First-principles data

| compound | space group | theory | other spins edge below the valence band top [eV] | other spins edge above the conduction band bottom [eV] |
|---|---|---|---|---|
| FeInCrF6 | C2 | r2SCAN+U | 0.64 | 0.83 |
| monoclinic NaEuAs2O7 | #5 | r2SCAN | 0.66 | 3.27 |
| huntite-type gadolinium chromium borate | - | r2SCAN+U | 0.93 | 0.22 |
| CsTiVF6 | Imma | r2SCAN+U | 5.37 | 0.71 |
| monoclinic ordered ZnW0.5Mo0.5O3 | #14 | r2SCAN+U | 2.02 | 0.60 |
| tetragonal CuSb2Xe4F20 | #82 | r2SCAN+U+rVV10 | 0.02 | 0.38 |
| monoclinic CsIn2PuCl6 | #5 | r2SCAN+U | 0.54 | 1.21 |
| LiScPaS4 | Imma | r2SCAN | 2.21 | 0.15 |
| triclinic BaAg2AlF8 | #2 | r2SCAN | 0.37 | 3.50 |
| cerium zirconate pyrochlore | - | r2SCAN+U | 2.61 | 0.03 |
| orthorhombic AmSb3O9 | #63 | r2SCAN | 0.97 | 0.80 |
| triclinic C34H32Cl4CuN6O2 | #2 | r2SCAN+rVV10 | 0.62 | 2.05 |
| monoclinic Cs2RbNpBr6 | #14 | r2SCAN+U | 1.64 | 0.77 |
| monoclinic Mg(VO)2(PO4)2 | #5 | r2SCAN+U | 1.34 | 0.71 |
| cubic GaMo4S8 | #216 | r2SCAN | 0.09 | 1.03 |
| MgCoFe4O8 | R3m | r2SCAN+U | 0.78 | 0.43 |
| alpha-Mn2V2O7 | P-1 | r2SCAN+U | 2.02 | 0.36 |
| monoclinic K2PaI2Br4 | #12 | r2SCAN+rVV10 | 1.96 | 0.51 |
| triclinic Cs2Hg2F7 | #2 | r2SCAN | 0.11 | 2.94 |
| triclinic RbPtF6 | #2 | r2SCAN | 0.21 | 3.23 |
| triclinic MgTi3V5O16 | #1 | r2SCAN+U | 0.29 | 0.47 |
| Cs3Ce2PuTe6 | C2/m | r2SCAN+rVV10 | 0.83 | 0.77 |
| monoclinic EuAsO2Cl | #11 | r2SCAN | 3.33 | 0.07 |
| monoclinic CrSbF10 | #14 | r2SCAN+U+rVV10 | 0.55 | 0.89 |